Computed values

Calculations on the gas-phase dissociative ionization e⁻ + MoCpCl → MoCp + Cl⁺ + 2 e⁻ with CCSD(T)//ωB97X-D3(BJ) (remark: not checked against measurements) yield a thermodynamic threshold energy at 0 K of 18.30 eV.

With r2SCAN-D4//ωB97X-D3(BJ), we obtain for the gas-phase ion-pair formation e⁻ + POI2 → POI⁺ + I⁻ + e⁻ (remark: not checked against measurements) a thermodynamic threshold energy at 0 K of 7.61 eV.

Calculations on the gas-phase dissociative ionization e⁻ + WCl5(NHMe) → WCl5 + NHMe⁺ (rearranged) + 2 e⁻ with B2GP-PLYP-D3(BJ)//ωB97X-D3(BJ) (remark: not checked against measurements) yield a thermodynamic threshold energy at 0 K of 8.48 eV.

Calculations on the gas-phase dissociative electron attachment e⁻ + SiHMe(OEt) → SiH(OEt) + CH3⁻ with B2GP-PLYP-D3(BJ)//ωB97X-D3(BJ) (remark: not checked against measurements) yield a thermodynamic threshold energy at 0 K of 2.28 eV.

Calculations on the gas-phase ion-pair dissociation e⁻ + SbOBr → SbBr⁺ + O⁻ + e⁻ with r2SCAN-D4//ωB97X-D3(BJ) (remark: not checked against measurements) yield a thermodynamic threshold energy at 0 K of 11.29 eV.

With r2SCAN-D4//ωB97X-D3(BJ), we obtain for the gas-phase dissociative electron attachment e⁻ + Ga(C5Me5)Me → Ga(C5Me5) + CH3⁻ (remark: not checked against measurements) a thermodynamic threshold energy at 0 K of 0.49 eV.

With PBE0-D3(BJ)//ωB97X-D3(BJ), we obtain for the gas-phase dissociative electron attachment e⁻ + InH3(PH3) → InH2(PH3)⁻ + H (remark: not checked against measurements) a thermodynamic threshold energy at 0 K of 1.80 eV.

Calculations on the gas-phase dissociative ionization e⁻ + Si(vinyl)Cl → SiCl⁺ + C2H3 + 2 e⁻ with PBE0-D3(BJ)//ωB97X-D3(BJ) (remark: not checked against measurements) yield a thermodynamic threshold energy at 0 K of 10.95 eV.

With PBE0-D3(BJ)//ωB97X-D3(BJ), we obtain for the gas-phase dissociative ionization e⁻ + MoF3(NH2) → MoF3 + NH2⁺ + 2 e⁻ (remark: not checked against measurements) a thermodynamic threshold energy at 0 K of 13.96 eV.

Calculations on electron-impact ion-pair formation from gas-phase GaH2(OH) yielding GaH2⁺ and OH⁻ with r2SCAN-D4//ωB97X-D3(BJ) (remark: not checked against measurements) yield a thermodynamic threshold energy at 0 K of 10.02 eV.

Calculations on the gas-phase dissociative ionization e⁻ + SiO(OH) → SiO⁺ + OH + 2 e⁻ with ωB97M-V//ωB97X-D3(BJ) (remark: not checked against measurements) yield a thermodynamic threshold energy at 0 K of 13.98 eV.

With CCSD(T)//ωB97X-D3(BJ), we obtain for the gas-phase dissociative ionization e⁻ + SiH3(OMe) → SiH3 + OCH3⁺ (rearranged) + 2 e⁻ (remark: not checked against measurements) a thermodynamic threshold energy at 0 K of 11.87 eV.

With PBE0-D3(BJ)//ωB97X-D3(BJ), we obtain for the gas-phase dissociative electron attachment e⁻ + SF2 → SF + F⁻ (remark: not checked against measurements) a thermodynamic threshold energy at 0 K of 0.52 eV.

With B2GP-PLYP-D3(BJ)//ωB97X-D3(BJ), we obtain for the gas-phase ion-pair formation e⁻ + SiHBr3 → SiBr3⁺ + H⁻ + e⁻ (remark: not checked against measurements) a thermodynamic threshold energy at 0 K of 10.68 eV.

Calculations on the gas-phase dissociative ionization e⁻ + TiHCl → TiH + Cl⁺ + 2 e⁻ with B2GP-PLYP-D3(BJ)//ωB97X-D3(BJ) (remark: not checked against measurements) yield a thermodynamic threshold energy at 0 K of 17.81 eV.

Calculations on the gas-phase dissociative ionization e⁻ + CHFBr → CHF + Br⁺ + 2 e⁻ with ωB97M-V//ωB97X-D3(BJ) (remark: not checked against measurements) yield a thermodynamic threshold energy at 0 K of 14.36 eV.

Calculations on the gas-phase dipolar dissociation e⁻ + BO(OH) → BO⁻ + OH⁺ + e⁻ with B2GP-PLYP-D3(BJ)//ωB97X-D3(BJ) (remark: not checked against measurements) yield a thermodynamic threshold energy at 0 K of 16.57 eV.

With B2GP-PLYP-D3(BJ)//ωB97X-D3(BJ), we obtain for the loss of F⁻ from IrHF3 on gas-phase electron attachment to leave neutral IrHF2 (remark: not checked against measurements) a thermodynamic threshold energy at 0 K of -0.58 eV.

With r2SCAN-D4//ωB97X-D3(BJ), we obtain for the loss of F⁻ from RuF3(NH2) on gas-phase electron attachment to leave neutral RuF2(NH2) (remark: not checked against measurements; a ground state's spin is unsure) a thermodynamic threshold energy at 0 K of 0.79 eV.

Calculations on the gas-phase ion-pair dissociation e⁻ + SiClBrI2 → SiBrI2⁺ + Cl⁻ + e⁻ with ωB97M-V//ωB97X-D3(BJ) (remark: not checked against measurements) yield a thermodynamic threshold energy at 0 K of 8.15 eV.

Calculations on the gas-phase dissociative electron attachment e⁻ + CF3NO → CF2NO + F⁻ (parent molecule: trifluoronitrosomethane) with PBE0-D3(BJ)//ωB97X-D3(BJ) (remark: not checked against measurements) yield a thermodynamic threshold energy at 0 K of 0.74 eV.

With PBE0-D3(BJ)//ωB97X-D3(BJ), we obtain for the gas-phase ion-pair dissociation e⁻ + ZrFCl → ZrF⁺ + Cl⁻ + e⁻ (remark: not checked against measurements) a thermodynamic threshold energy at 0 K of 8.42 eV.

With PBE0-D3(BJ)//ωB97X-D3(BJ), we obtain for the gas-phase dissociative ionization e⁻ + C6F14 → CF3CF2CFCF2CF2CF3 + F⁺ + 2 e⁻ (parent molecule: perfluorohexane) a thermodynamic threshold energy at 0 K of 22.04 eV.

Calculations on the gas-phase dissociative ionization e⁻ + TMCTS → C4H15O4Si4⁺ (SMILES C[Si]1O[SiH](C)O[SiH](C)O[SiH](C)O1) + H + 2 e⁻ (parent molecule: 2,4,6,8-tetramethylcyclotetrasiloxane) with B2GP-PLYP-D3(BJ)//ωB97X-D3(BJ) (remark: not checked against measurements) yield a thermodynamic threshold energy at 0 K of 9.67 eV.